First-principles data

DFT-HSE06 run on Ag6GeSO8 [I41/amd, no. 141], -0.5% biaxial strain in the (001) plane finished: theoretical minimum vertical band gap = 0.805 eV
DFT-r2SCAN run on Ti6CO2 [P-31m, no. 162] finished: C33 = 342.2 GPa, C44 = 60.03 GPa, isotropic Poisson ratio (VRH) = 0.319, longitudinal acoustic velocity (polycrystalline average) = 7.846 km/s, polycrystalline transverse sound velocity = 4.049 km/s, Debye temperature from elastic wave velocities = 583.6 K
HSE12 run on K2PdBr6 [R-3, no. 148] finished: theoretical minimum vertical band gap = 1.735 eV
MACE-MPA-0 (machine-learned potential) run on CoIrAl2Cu2 [C2/m] (remark: without LO-TO splitting) finished: highest Γ-point phonon frequency = 345 1/cm
PBEsol+DMFT run on Mn3Pt [P-4m2, no. 115] finished: largest persistent d-electron local moment in the paramagnet = 2.931 μ_B, maximum instantaneous local moment of a d shell = 3.274 μ_B
DFT-HSE06 run on Cs2Na2HfTe4 [C222] finished: lattice constant a = 7.300 Å, unit cell dimension b = 15.38 Å, unit-cell edge length c = 7.254 Å, ρ = 4.080 g cm⁻³, average nearest-neighbor distance ⟨d_NN⟩ = 3.092 Å
DFT-HSE06 run on Mo3Si5C8 [P3m1, no. 156] finished: theoretical bandgap energy = 0.00 eV
r2SCAN+D3(BJ)-ATM run on LuSF [R-3m, no. 166], +2.25% shear strain between [0001] and [11-20] finished: reciprocal of the direction-averaged inverse hole effective mass = 0.547 mₑ, E_strain = 0.882 meV/atom, τ = 0.693 GPa